Computed values

With vdW-DF-cx, we obtain for CoRh in R-3m (remark: doubtful: it includes the strain energy of another functional's geometry) a formation energy from the elements of 0.10 eV/atom.
Calculations on Pb2ZrTiO6 (PZT 50/50) in Imm2 with PBEsol yield a formation energy from the elements of -2.47 eV/atom.
With r2SCAN, we obtain for Hf3O8Ti in P-4m2 a calculated E_gap of 2.75 eV.
Calculations on SnTe4Ti in P2/m (uniaxial strain ε = +2% along [010]) with LDA (VWN) yield a calculated E_gap of 0.00 eV.
With PET-OMat-S (machine-learned potential), we obtain for CrOPdSe in Pm (remark: doubtful: it relaxed to a cell whose proportions differ from the given one's by over 8%) an average volume per atom of 16.0 Å³ per atom.
Calculations on Pd2GeSi in Pmn21 (+3% uniaxial strain along [010]) with LDA yield a D(E) averaged from about 0.2 eV below to about 0.2 eV above EF of 0.256 states/eV per atom.
Calculations on In5IrLa in P4/mmm (+1.6% biaxial strain parallel to (001)) with PET-MAD-S 1.6 (machine-learned potential) yield an E_strained − E_unstrained of 3.999 meV atom⁻¹ and a ⟨σ∥⟩ (tension positive) of 1.637 GPa.
Calculations on HfO8SiSn2 in Pmmm (+1% biaxial strain parallel to (001)) with r2SCAN yield a harmonic mean of the directional hole effective masses of 2.046 m₀, an E_strained − E_unstrained of 4.041 meV atom⁻¹ and a ⟨σ∥⟩ (tension positive) of 6.078 GPa.